{"compound": "CaAu4Hg2 intermetallic", "space_group": "I4/mmm, No. 139", "method": "DFT-r2SCAN", "formation energy [eV/atom]": -0.31}
{"compound": "LaAlTiO5 (lanthanum aluminum titanium oxide)", "space_group": "C2/c, No. 15", "system": "+3% biaxial (001) strain at constant perpendicular cell length", "method": "DFT-HSE06", "mean electron effective mass [m_e]": 1.07}
{"compound": "MnAl2Ge (manganese aluminum germanide)", "space_group": "Cmcm, No. 63", "system": "-1.5% (010) biaxial strain", "method": "SCAN+rVV10", "density of states within about 0.2 eV of the Fermi level [states/eV per atom]": 0.216, "spin polarisation near the Fermi level [%]": 39.76, "largest spin moment on one atom [μB]": 1.097}
{"compound": "Ni2AgCuIn2 intermetallic", "space_group": "P-6m2, No. 187", "method": "DFT-r2SCAN", "formation energy [eV/atom]": 0.12}
{"compound": "BaSr3O3 (barium strontium oxide)", "space_group": "Ima2, No. 46", "method": "GW (G0W0@PBEsol)", "calculated band gap [eV]": 0.67}
{"compound": "ordered Cd0.5Zn0.5Te", "space_group": "Pna2_1, No. 33", "method": "mBJ", "mean electron effective mass [m_e]": 0.15}
{"compound": "ScPt5As (scandium platinum arsenide)", "space_group": "P4/mmm, No. 123", "method": "HISS", "remark": "without LO-TO splitting", "highest zone-center phonon frequency [cm-1]": 278}
{"compound": "ordered Sr0.75Ca0.25O", "space_group": "Pm-3m, No. 221", "method": "MACE-MPA-0 (machine-learned potential)", "volume [Å³/atom]": 16.8}